First-principles data

Co3Cu, (11-20) film, about 7 Å thick ({110} on the underlying cubic axes), with Pt for the outermost Cu by DFT-PBEsol => WF 4.7 eV